Computed values

We ran GGA-PBEsol on Sc2NiZn3 (space group R-3m) and found that its electron-phonon resistivity at 300 K is 34.1 μΩ-cm.